When Ti₃Mn₂Ir (space group P4/mmm) is calculated with DFT-r2SCAN, the theoretical bandgap energy is 0.00 eV. We ran r2SCAN+rVV10 on BaSrS2 (space group P4/mmm) and found that its theoretical bandgap energy is 2.60 eV.